Simulation summary

- In8Au (I4/mmm, tetragonal): r²SCAN density of states within about 0.2 eV of the Fermi energy 0.421 states/eV per atom
- orthorhombic tungsten phosphide, applied [001]–[100] shear of +3.6%: vdW-DF-cx density of states within about 0.2 eV of the Fermi energy 0.403 states/eV per atom